* interstitial F in amorphous In-Ga-Zn oxide (In:Ga:Zn = 2:1:2), Fermi level at the conduction band minimum, against ½F2: HISS (remark: a learned potential made the glass; not checked against measurements) formation energy spread (1σ) over sites at charge -1 0.27 eV
* interstitial Cl in amorphous In2O3, Fermi level at the conduction band minimum, against ½Cl2: DD-PBE0 (remark: a learned potential made the glass; not checked against measurements) formation energy spread (1σ) over sites at charge -1 0.44 eV
* amorphous indium gallium oxide (In:Ga = 1:2 in atomic ratio) with interstitial chlorine, Fermi level at the conduction band edge, relative to ½Cl₂: r²SCAN (remark: a learned potential made the glass; not checked against measurements) formation energy spread (1σ) over sites at charge -1 0.18 eV
* one H trapped in an O vacancy in amorphous InGaZnO₄, EF = CBM, chemical-potential references ½O₂, ½H₂: HSE06 (remark: a learned potential made the glass; not checked against measurements) formation energy spread (1σ) over sites at charge +1 0.33 eV
* amorphous indium zinc oxide (In:Zn = 1:2 in atomic ratio) with interstitial fluorine, Fermi level at the conduction band edge, relative to ½F₂: r²SCAN (remark: a learned potential made the glass; not checked against measurements) formation energy spread (1σ) over sites at charge -1 0.25 eV
* O-site Cl dopant in amorphous InGaZnO (In/Ga/Zn = 1/2/1), EF = CBM, chemical-potential references ½Cl₂, ½O₂: HSE06 (relaxed in HSE06) (remark: a learned potential made the glass; not checked against measurements) formation energy spread (1σ) over sites at charge +1 0.54 eV
* O-site F dopant in amorphous InGaZnO (In/Ga/Zn = 1/1/2), EF = CBM, chemical-potential references ½F₂, ½O₂: DD-PBE0 (remark: a learned potential made the glass; not checked against measurements; some of its traps are shallow in r2SCAN, and may ionise in a larger cell) formation energy spread (1σ) over sites at charge -1 0.71 eV
* chlorine interstitial (Cl_i) in a-In-Ga-Zn-O with In:Ga:Zn = 1:1:4, Fermi level at the conduction band edge, relative to ½Cl₂: HISS (remark: a learned potential made the glass; not checked against measurements) formation energy spread (1σ) over sites at charge -1 0.27 eV